Simulation summary

Task: estimate the r2SCAN+rVV10 on r2SCAN geometries result for one impact of a neutral 50 eV Ar atom on aminated monoclinic HfO2(001), with 3.8 bridging NH2 and 3.8 bridging OH per nm², after adding 3.8 HF per nm² (incident along the normal, on a line that passes 0.12 Å from F 0.3 Å above the top and 1.94 Å from Hf 0.8 Å below the top, slab at 0 K) (remark: not checked against measurements; one trajectory, not a mean).
Answer: net impact-induced energy change after slab relaxation, counting departed species at rest and taking the unimpacted slab plus free projectile as zero 3.15 eV

Task: estimate the RPBE//rev-vdW-DF2 result for the reaction Rh(MeCp)(chd)* + O* → Rh(cyclo[CH2CHCHCHCHCH])(MeCp)* + OH* on Rh(111) precovered with 7.6 O per nm² (1.57 nm² cell, chd: 1,3-cyclohexadiene) (remark: the layer has a lower arrangement that the search missed; the layer rearranges into a higher form than its reference, and a lower one may exist; the search may have missed a lower arrangement of the layer; it binds differently on the clean surface; the clean surface's cell may differ in width).
Answer: difference in gas-referenced transition-state energy between the covered and clean surfaces (covered − clean) -0.09 eV

Q: What does HSE06 on r2SCAN geometries give for a Ga atom (bonded to 4 O; 3.87 Å from the defect) at an O vacancy (charge +2; the missing O was bonded to 4 In; nearest metals In at 2.3 Å, In at 2.3 Å, In at 2.5 Å, In at 2.7 Å and Ga at 3.8 Å) in amorphous In-Ga oxide (In:Ga = 2:1) (remark: such values missed their lab check; a learned potential made the glass)?
A: The ⁷¹Ga quadrupole coupling constant (C_Q) is -20.3 MHz.

Q: What does r2SCAN+rVV10 give for the band of the symmetric N-C stretch of CH3 bonded to N (mixed with the rock of CH3 bonded to N; the higher in wavenumber of 2 such; 2 modes per cell) at the reacting site after the step HfCp(NMe2)3 → Hf(C5H5)(NMe2)2* + NMe2* on bare p(2x2) Si(100) slab with buckled Si–Si dimers (computational cell 1.2 nm² in area) (remark: the product may have lower forms)?
A: The mean bond length ⟨r⟩ of the stretching bonds is 1.453 Å, the axial component of the bond's Cartesian interatomic force constant is 19.7 eV/Å² and the relative contribution of the named vibration to the band is 71 %.

Q: What does r2SCAN give for a Ge dangling bond (backed by three Ge) with added F near the interface of GeO2 on Ge(001) (0.8 Å into the Ge from interface 1) (remark: one site in one model; shallow levels aren't counted; a lower structure may be missing)?
A: The stable defect charge state q from VBM to CBM of Ge is 0.00 e.

Task: estimate the HSE06 result for a Si vacancy near the interface of Al2O3 on 4H-SiC(0001) (5.9 Å into the 4H-SiC from interface 1, the Si face, (0001), of 4H-SiC against Al2O3, at a site bonded to 4 C) (remark: one site in one model; the defect moves or rebonds away from this site; this method missed its lab check).
Answer: Franck–Condon level for +1 → 0 above the valence band top of 4H-SiC 2.51 eV, Franck-Condon relaxation energy in charge state 0 after the vertical transition from +1 0.46 eV, Franck–Condon level for 0 → +1 above the valence band top of 4H-SiC 1.54 eV, Franck-Condon relaxation energy in charge state +1 after the vertical transition from 0 0.51 eV and configuration coordinate displacement ΔQ for the +1/0 transition 1.6 amu^½ Å

Q: What does r2SCAN give for Na diffusing by the vacancy mechanism in IrAl (Pm-3m) (substitutional on the Al site, paired with V_Al) (remark: this method missed its lab check; the ideal crystal is unstable in this method; may not be converged with the cell's size; an upper bound)?
A: The Ea for diffusion at constant cv is 2.85 eV.

Task: estimate the HSE06 on r2SCAN geometries result for an O atom (bonded to 1 Ga and 3 Zn; 2.54 Å from the defect) at an O vacancy (charge +2; the missing O was bonded to 1 Ga and 2 Zn; nearest metals Zn at 2.3 Å, Zn at 2.6 Å, Ga at 2.9 Å, Zn at 3.1 Å and Zn at 3.1 Å) in gallium zinc oxide (amorphous, 1 Ga per 2 Zn) (remark: such values missed their lab check; a learned potential made the glass).
Answer: nuclear quadrupole coupling constant C_Q of ¹⁷O -3.33 MHz

Q: What does r2SCAN+rVV10 give for a ferroelectric o-phase (Pca21) HfO2 (001) layer between two grounded Mo (110) contacts (8 cation planes thick, bcc Mo strained to fit the film, abrupt single-domain model, polarization counted from cubic fluorite, with 1 O removed for each outermost cation at its top interface, polarized away from the top interface) (remark: the same calculation in HSE06 missed its lab check)?
A: The electron barrier height for polarization directed away from the interface is 1.65 eV, the electron Schottky barrier height with polarization pointing toward the interface is 2.39 eV, the p-type Schottky barrier with polarisation pointing away from the interface is 3.35 eV and the p-type Schottky barrier with polarisation pointing towards the interface is 2.62 eV.

Q: What does r2SCAN on HSE06 geometries give for a nearest-neighbor Y_Zr–Cl_O pair in monoclinic ZrO2 (charge -1, spin 1/2, on the O site with 3 Zr at a mean 2.09 Å, about C1 symmetry, nucleus: Zr with 7 O at 2.06 to 2.29 Å, 3.11 Å from the atom with the most spin)?
A: The site spin magnetisation (Voronoi-cell integration) is 0.178 electrons.

Task: estimate the LAK on r2SCAN geometries result for an O atom (bonded to 3 Ga; to 2 Ga without the defect; 3.98 Å from the defect) at interstitial H (charge +1; as a hydroxyl; nearest metals Ga at 2.5 Å, Ga at 2.6 Å, In at 2.8 Å, Ga at 2.8 Å and Ga at 2.8 Å) in amorphous In-Ga oxide (In:Ga = 1:5) (remark: such values missed their lab check; a learned potential made the glass; includes a lasting rearrangement of the glass).
Answer: nuclear quadrupole coupling constant C_Q of ¹⁷O 4.85 MHz

Q: What does HSE06 on r2SCAN geometries give for an O atom (bonded to 2 Ga and 1 Zn at 1.86 to 1.99 Å) in a-In–Ga–Zn–O with cation ratio In:Ga:Zn = 1:3:2 (pristine, quenched model 6) (remark: such values missed their lab check; a learned potential made the glass)?
A: The nuclear quadrupole coupling constant C_Q of ¹⁷O is 4.87 MHz.

Task: estimate the r2SCAN result for Hf_Cu in a-Cu50Zr50 (avg. over sites) (remark: not checked against measurements; a learned potential made the glass).
Answer: E_f of the substitutional defect relative to bulk Hf and bulk Cu 1.32 eV

Task: estimate the DD-RSH-CAM result for Nb_Sb in orthorhombic Sb2Se3 (4c site, 6-fold coordinated by selenium, average site–Se distance 2.95 Å) (remark: this charge state isn't settled).
Answer: shortest Nb–Se separation, defect charge +2 2.57 Å, magnitude of the Nb displacement from its lattice site for defect charge +2 0.67 Å, shortest Nb–Se separation, defect charge +1 2.64 Å, magnitude of the Nb displacement from its lattice site for defect charge +1 0.44 Å, shortest Nb–Se separation, defect charge 0 2.67 Å and magnitude of the Nb displacement from its lattice site for defect charge 0 0.42 Å

Q: What does HSE06 give for interstitial O in the SiO2/Si(111) interface region (bonded to 2 Si (charge 0) or 2 Si (charge -2), 0.7 Å into Si from interface 1) (remark: one site in one model; its rebonding leaves an atom further out short of a bond; this method missed its lab check)?
A: The disproportionation energy U_eff for 2 D^q → D^(q+1) + D^(q−1), q = -1 is -2.24 eV.

Task: estimate the PBEsol on HSE06 geometries result for a nearest-neighbor Zn_Ga–Hf_Ga pair in monoclinic Ga2O3 (charge +1, spin 1/2, on the Ga site with 4 O at a mean 1.84 Å and the Ga site with 6 O at a mean 2.00 Å, about C1 symmetry, nucleus: Zn with 4 O at 1.90 to 1.98 Å, part of the defect, 1.98 Å from the atom with the most spin).
Answer: ⁶⁷Zn quadrupolar coupling constant CQ 19.0 MHz and site spin magnetisation (Voronoi-cell integration) 0.013 electrons

Task: estimate the r2SCAN result for He bound to the Co vacancy in CoAl (Pm-3m) (8 Al and 6 Co around He, counting the energy to form the vacancy, He dissolved from its own gas, removed Co placed in a pure Co reservoir) (remark: not checked against measurements; run without spin, though r2SCAN would give the crystal moments).
Answer: E_sol (no ZPE) 3.14 eV and dissolution energy including zero-point vibrational energy 3.24 eV

Task: estimate the transition-state theory on r2SCAN+rVV10 result for the reaction Ge-O + HCl → Ge-Cl + H-O of one molecule with one Ge-O bond in GeO2 with an amorphous structure (one site chosen for a low-lying TS, d(Ge–O) = 1.75 Å, ∠Ge–O–Ge = 119°, 4 O on the attacked Ge, 2 Ge on the leaving O) (remark: not checked against measurements; a learned potential made the glass; other bonds change too; the highest of 3 saddles; rough, as the saddle's unstable mode wasn't resolved; a higher saddle may lie on the way; no tunnelling or back reaction).
Answer: pre-exponential factor including the ZPE term at 900 °C (log10 of the value in s⁻¹) 11.3

Q: What does HSE06 give for In on Hf's site near the interface of amorphous HfO2 on amorphous InGa3Zn2O8 (0.4 Å into the amorphous HfO2 from interface 1, at a site bonded to 6 O) (remark: one site in one model)?
A: The net magnetic moment (spin only) in charge state -1 is 0.00 μ_B, the In–O bond length, the shortest bond of the In atom, in charge state -1 is 2.069 Å and the net atomic charge on the In atom from IAO population analysis, charge state -1 is 1.24 e.

Task: estimate the r2SCAN result for platinum diffusing along a symmetric Σ3 (111)[1-10] tilt boundary in FCC copper (remark: this method missed its lab check).
Answer: energy barrier for migration along [1-10] of the pair formed by Pt on a Cu site and a Cu vacancy 1.12 eV and energy barrier for migration along [11-2] of the pair formed by Pt on a Cu site and a Cu vacancy 1.12 eV

Q: What does CCSD(T)//ωB97X-D3(BJ) give for the protolysis WOF4 + CH3CH(CH3)OH → WO(CH3CH(CH3)O)F3 + HF (gas phase) (remark: the same calculation in ωB97M-V missed its lab check on transition metals' reaction enthalpies)?
A: The ΔrH(298 K) is -11.8 kJ/mol.

Q: What does rev-vdW-DF2 on r2SCAN+rVV10 geometries give for the reaction Si-CH3 + HBr → Si-Br + CH4 of one molecule with one Si-CH3 bond in amorphous hydrogenated silicon carbide (a-SiC:H) containing 42 at.% hydrogen (Si40C44H60 model) (at a representative 1.89 Å Si–C bond, with the attacked Si coordinated by 4 C, and the leaving C by 3 H and 1 Si at 111°, 111° and 112° to that bond) (remark: not checked against measurements; the glass is a bond-switching model)?
A: The energy of the pre-reaction complex relative to the gas-phase molecule and the bare glass is 0.85 eV.

Q: What does HSE06 give for interstitial oxygen near the interface between amorphous HfO2 and the underlying amorphous SiO2 (defect bonded to 1 Hf and 1 Si at q = 0 and to 2 Hf and 1 Si at q = -2, located in amorphous HfO2 2.1 Å from interface 2) (remark: one site in one model; a metastable level; its depth differs with its charge; this method missed its lab check)?
A: The ε(-1/-2) − E_VBM, a-HfO2 is 1.63 eV, the trap depth below the conduction band of amorphous HfO2, -1/-2 transition is 3.92 eV, the ε(-1/-2) − E_VBM, a-SiO2 is 2.11 eV and the trap depth below the conduction band of amorphous SiO2, -1/-2 transition is 5.37 eV.

Q: What does DD-r2SCAN give for a nearest-neighbor Ti_Si–Be_Si pair in 4H-SiC (lowest-energy configuration for each charge state) (remark: not checked against measurements)?
A: The ΔV_rel (q = -1, EF = EV) is 5.0 Å^3, the defect relaxation volume in charge state -1 at EF = E_CBM is 4.6 Å^3, the ∂E^f/∂ε_biax, (001) plane, tensile ε > 0, q = -1, EF = VBM is -152 meV/%, the rate of change of the formation energy with uniaxial-stress tensile strain along [100], q = -1, Fermi energy at the valence band edge, lowest value over orientations is -70 meV/% and the max ∂E_form/∂ε for [100] uniaxial stress, tension positive, maximum taken over orientations, charge state q = -1, εF = VBM is -51 meV/%.

Q: What does rev-vdW-DF2 give for the elementary step N2H4* → NH2NH* + H* on CH2CHCH2-covered Ir(111) with 2.9 preadsorbed CH2CHCH2 per nm² (slab area 1.03 × 10⁻¹⁴ cm² per cell)?
A: The transition-state N–H bond length for the bond being broken is 1.42 Å, the modulus of the imaginary harmonic frequency of the transition structure on a rigid slab is 1132 1/cm, the net adsorbate charge at the transition state from Bader analysis is 0.01 e and the zero-point energy correction to the forward activation energy is -0.20 eV.

Task: estimate the DD-PBE0 on r2SCAN geometries result for an extra Rh atom in amorphous MgAl2O4 (charge +1, mean over cells) (remark: not checked against measurements; a learned potential made the glass; a lower path may be missing).
Answer: barrier to diffuse 10 Å from its lowest-energy site 2.16 eV

Q: What does B2GP-PLYP-D3(BJ)//ωB97X-D3(BJ) give for the gas-phase dissociative ionization e⁻ + Y(NH2)(OiPr)2 → Y(OiPr)2⁺ + NH2 + 2 e⁻ (remark: not checked against measurements)?
A: The minimum energy thermochemically required for the reaction at 0 K is 9.30 eV.

Task: estimate the HSE06+D3(BJ) result for interstitial hydrogen close to the interface of a-Al2O3 on 1L MoS2 (0.4 Å into the monolayer MoS2 from interface 1, bonded to 1 O at charge +1, bonded to 1 S at charge -1, Fermi level at the VBM of monolayer MoS2, against H2 molecules) (remark: one site in one model; its depth differs with its charge; not checked against measurements).
Answer: defect formation energy in charge state +1 -2.57 eV

Q: What does HISS give for the hydrogen interstitial (H_i) in the vicinity of the interface between HfO2/SiO2 and Si0.5Ge0.5(001) coherently strained to silicon (0.6 Å into the amorphous SiO2 from interface 1, the upper (001) face of Si0.5Ge0.5 against SiO2, bonded to 1 Ge + 1 Si at charge +1, bonded to 1 Si at charge -1) (remark: one site in one model; shallow levels aren't counted; its rebonding leaves an atom further out short of a bond; its depth differs with its charge)?
A: The stable charge state q at EF = EV (Si0.5Ge0.5) is 1 e and the stable charge state at the CBM of Si0.5Ge0.5 is -1 e.

Q: What does r2SCAN give for the nearest metal to an H on metal at interstitial H (charge -1) in InGaZnO4 (amorphous, low density, 5.53 g/cm³) (remark: such values missed their lab check; a learned potential made the glass; most sites include a lasting rearrangement of the glass; most sites probably have a lower form)?
A: The magnitude of the ⁷¹Ga quadrupole coupling constant C_Q, averaged over 8 sites where the metal is Ga is 22.6 MHz, the ⁷¹Ga nuclear quadrupole coupling constant C_Q (smallest absolute value, 8 sites with Ga in that position) is 7.6 MHz, the maximum absolute ⁷¹Ga quadrupolar coupling constant C_Q among 8 sites where that atom is Ga is 34.0 MHz, the standard deviation (1σ) of the magnitude of the ⁷¹Ga quadrupolar coupling constant C_Q over 8 sites where that atom is Ga is 9.5 MHz and the mean ⁷¹Ga quadrupolar coupling strength C_Q (magnitude) over 4 sites bonded to 3 O and 1 H is 30.2 MHz.

Task: estimate the r2SCAN+rVV10 result for the ligand transfer F* + SiCl3(CH3) → Cl* + SiFCl2(CH3), which hands Cl to a top La atom (originally bonded to 9 F) on (0001) surface of LaF3 (periodic surface cell, 1.33 nm² in area) (remark: not checked against measurements; other bonds change too).
Answer: adsorption energy before reaction (negative if bound) -0.64 eV, overall reaction energy, separated reactants to separated products -0.62 eV, reaction energy before product desorption, relative to the separated reactants -1.33 eV and product desorption energy 0.71 eV

Q: What does HSE06 give for Mn on Ti's site in anatase TiO2 (I41/amd) (net spin 4 μB at charge -1 and 5 μB at charge -2) (remark: the carrier changes its orbital on the way; such barriers missed their lab check, and real ones can be far lower)?
A: The classical electron-capture energy barrier from the crossing of the configuration-coordinate curves, initial charge -1 is 0.12 eV.